Simulation summary

Compound, Symmetry, System, Method, Remark, Result
Ru, "P63/mmc, no. 194", "B-N interstitial pair, 96-site supercell", r2SCAN, "not checked against measurements; may not be converged with the cell's size; may not be converged with the k-mesh; only an order of magnitude, with no vibrational entropy", log10 of the equilibrium association constant K = [XY]/([X][Y]) in dilute solution at 100 °C (pair and free-solute concentrations per host atom) 0.7; log10 of the equilibrium association constant K = [XY]/([X][Y]) in dilute solution at 400 °C (pair and free-solute concentrations per host atom) 0.5
single layer of SnS-type SnSe, -, "at +4% biaxial strain, in a form that is relaxed from a start with the two planes slid opposite ways, and the metals close together between the chalcogens, on the polar form's lattice", LDA, not checked against measurements, relative energy (polar phase set to zero) 299.16 meV per 4-atom cell
HfO2, "Pca21, no. 29", "Ta atom occupying a Hf lattice site adjacent to a La atom occupying a Hf lattice site, charge -3, spin 1/2, about C1 symmetry, nucleus: O with 4 Hf at 2.13 to 2.26 Å, 3.67 Å from the atom with the most spin", r2SCAN on HSE06 geometries, the electron may be partly the host's own; in a test radical the isotropic part was over 25% off the all-electron value, "¹⁷O isotropic hyperfine coupling constant -6.43 MHz; axial component of the ¹⁷O hyperfine tensor, (A∥ − A_iso)/2 -1.53 MHz"
cubic Y2O3, -, "N atom occupying an O lattice site adjacent to an Al atom occupying an Y lattice site, charge +3, C1 symmetry", PBEsol at r2SCAN's lattice, -, "interatomic distance d_N–O from the defect N, averaged over 2 adjacent O atoms 1.482 Å; interatomic distance d_Al–O from the defect Al, averaged over 3 adjacent O atoms 1.787 Å"
gas-phase dissociative ionization e⁻ + YCl2(OSiMe3) → YCl(OSiMe3) + Cl⁺ + 2 e⁻, -, -, ωB97M-V//ωB97X-D3(BJ), not checked against measurements, thermodynamic threshold energy at 0 K 18.35 eV
added Ru atom in a-GeO2, -, mean over cells' lowest sites, r2SCAN+rVV10 on r2SCAN geometries, not checked against measurements; a learned potential made the glass, ε(2+/3+) − Ev 0.72 eV; ε(+/2+) − Ev 1.58 eV; ε(0/+) − Ev 2.49 eV; ε(-/0) − Ev 3.19 eV
RuO2, P42/mnm, "He trapped at a vacancy of Ru, He next to 6 O", r2SCAN, "run without spin, though r2SCAN would give the crystal moments", partial charge on helium from Bader analysis -0.02 e; He Bader volume 6.1 Å3
Ga3AlP4, "P-43m, no. 215", "Pb atom occupying an Al lattice site, an ordered alloy", r2SCAN, this charge state isn't settled, QTAIM charge of the Pb atom with the defect in the +1 charge state 0.75 e; QTAIM charge of the Pb atom with the defect in the -1 charge state 0.66 e